DFT results

intermetallic Pt3Fe3Co2 [#115] | r2SCAN meta-GGA | net magnetic moment μ: 1.8 Bohr magnetons per atom
S4SbV [#156], (0001) plane strained biaxially by -3% | r2SCAN meta-GGA | net magnetic moment μ: 0.2 Bohr magnetons per atom
Fe2SbO5 [I41/amd] | DFT (PBE) | net magnetic moment μ: 0.0 Bohr magnetons per atom
intermetallic Fe2RuGa [#225] | DFT-LDA | net magnetic moment μ: 1.2 Bohr magnetons per atom
intermetallic MnFePtPd [#99] | r2SCAN+rVV10 (remark: not the ground state) | net magnetic moment μ: 2.0 Bohr magnetons per atom
ScMn4Ga4Al4 [I4/mmm] | DFT (PBE) | net magnetic moment μ: 0.6 Bohr magnetons per atom
VNCl [Cmmm], at 4 GPa | HSE06 hybrid DFT | net magnetic moment μ: 0.2 Bohr magnetons per atom
BiCoO2S [#25] | optB88-vdW | net magnetic moment μ: 0.0 Bohr magnetons per atom
EuSrSe2 (europium strontium selenide) [#123] | r2SCAN meta-GGA | net magnetic moment μ: 1.8 Bohr magnetons per atom
manganese(II) selenide [#194] | RPBE | net magnetic moment μ: 0.0 Bohr magnetons per atom
wolframite nickel(II) tungstate, FM ordering | mBJ | net magnetic moment μ: 0.3 Bohr magnetons per atom
Pd3AgCoIn [P3m1] | DFT (PBE) | net magnetic moment μ: 0.4 Bohr magnetons per atom